Simulation summary

Compound & Case & Theory & Remark & Result \\
\hline
MoO$_{2}$Cl$_{2}$* dissociation to MoOCl$_{2}$* + O* on H/Mo(321) with 10.8 H atoms/nm² & 1.11 nm² cell & harmonic transition-state theory on r2SCAN+rVV10//rev-vdW-DF2 & the same calculation in rev-vdW-DF2 missed its lab check on clean surfaces' barriers; the layer rearranges into a higher form than its reference, and a lower one may exist; may be too fast, as any rise to the separated fragments isn't counted & log10 of the reaction probability per collision from the gas (300 °C, if the layer doesn't block it) 0.0 \\
reaction Ru(C6H6)(tmm)* → Ru(CH2C(CH)CH2)(C6H6)* + H* on Ru(0001) precovered with 12.6 O per nm² & 1.59 nm² cell, tmm: trimethylenemethane & harmonic transition-state theory on rev-vdW-DF2 & this method missed its lab check on clean surfaces' barriers; the barrier may be too low, as DFT didn't follow the whole path; any barrier to entering the layer is left out & log10 of the reaction probability per collision from the gas (300 °C, if the layer doesn't block it) -4.9 \\
N$_{2}$H$_{4}$* dissociation to 2 NH$_{2}$* on Ir(111) pre-covered with 13.6 F atoms/nm² & 1.03 nm² cell & harmonic transition-state theory on RPBE//rev-vdW-DF2 & any barrier to entering the layer is left out; no saddle, and the path may rise further & log10 of the reaction probability per collision from the gas (300 °C, if the layer doesn't block it) 0.0 \\
the reaction Rh(acac)(cod)* → Rh(cyclo[CH2CH2CHCHCH2CHCHCH])(acac)* + H* on Rh(111) precovered with 2.5 CH3 per nm² & 1.57 nm² cell, acac: acetylacetonate, cod: 1,5-cyclooctadiene & harmonic transition-state theory on optB88-vdW//rev-vdW-DF2 & the same calculation in rev-vdW-DF2 missed its lab check on clean surfaces' barriers; the search may have missed a lower arrangement of the layer; any barrier to entering the layer is left out; may be too fast, as any rise to the separated fragments isn't counted & log10 of the reaction probability per collision from the gas (300 °C, if the layer doesn't block it) 0.0 \\
surface reaction AlH(CH$_{3}$)$_{2}$(a) → AlH(CH$_{3}$)(a) + CH$_{3}$(a) on Al-terminated RuAl(100) with Ru preadsorbed at 22.3 atoms nm⁻² & 1.07 nm² cell & harmonic transition-state theory on r2SCAN+rVV10//rev-vdW-DF2 & the same calculation in rev-vdW-DF2 missed its lab check on clean surfaces' barriers; the barrier may be far too high, as the path may not begin at the reactant's lowest pose; the program warned about an electronic state; the layer is metastable; may be too fast, as any rise to the separated fragments isn't counted; further bonds break past the saddle & log10 of the reaction probability per collision from the gas (300 °C) 0.0 \\
AlH$_{3}$* → AlH$_{2}$* + H* on Al/Ir-terminated IrAl(110) & - & harmonic transition-state theory on RPBE//rev-vdW-DF2 & - & log10 of the reaction probability per collision from the gas (300 °C) 0.0 \\
Al(C$_{2}$H$_{5}$)$_{3}$_ads → Al(C$_{2}$H$_{5}$)$_{2}$_ads + C$_{2}$H$_{5}$_ads on the Al/Sc-terminated (111) face of Al$_{3}$Sc (areal density of preadsorbed Sc = 10.3 nm⁻²) & 1.16 nm² cell & harmonic transition-state theory on RPBE//rev-vdW-DF2 & the saddle has no imaginary mode on a rigid slab; the surface itself rearranges; the program warned about an electronic state; may be too fast, as any rise to the separated fragments isn't counted & log10 of the reaction probability per collision from the gas (300 °C) 0.0 \\
reaction HI* → H* + I* on Al-terminated θ-CuAl2(001) precovered with 13.7 O per nm² & 1.46 nm² cell & harmonic transition-state theory on RPBE//rev-vdW-DF2 & the layer has a lower arrangement that the search missed; the barrier may be far too high, as the path may not begin at the reactant's lowest pose; the saddle has no imaginary mode on a rigid slab; the surface itself rearranges; counts from the reactant's rearranged layer; the top may be too high, as its layer is in a higher form than the reactant's; may include a further rebuilding of the surface; the saddle is mainly another motion than the bond's breaking & log10 of the reaction probability per collision from the gas (300 °C, if the layer doesn't block it) -20.4 \\
the reaction Si3H8* → SiH3SiHSiH3* + H* on Si-terminated IrSi(011) (axes b < a < c) & - & harmonic transition-state theory on optB88-vdW//rev-vdW-DF2 & the same calculation in rev-vdW-DF2 missed its lab check on barriers; it probably has a faster way to split; no saddle was found on the path & log10 of the reaction probability per collision from the gas (300 °C) 0.0 \\
the reaction AlF2I* → AlFI* + F* on Al/Co-terminated CoAl(110) & - & harmonic transition-state theory on RPBE//rev-vdW-DF2 & - & log10 of the reaction probability per collision from the gas (300 °C) -1.0 \\
reaction C6H6* → cyclo[CCHCHCHCHCH]* + H* on Si-terminated tetragonal MoSi2(112) precovered with 16.9 Si per nm² & 1.24 nm² cell & harmonic transition-state theory on r2SCAN+rVV10//rev-vdW-DF2 & the same calculation in rev-vdW-DF2 missed its lab check on clean surfaces' barriers; the layer has a lower arrangement that the search missed; the surface itself rearranges; counts from the reactant's rearranged layer; the top may be too high, as its layer is in a higher form than the reactant's & log10 of the reaction probability per collision from the gas (300 °C) -7.7 \\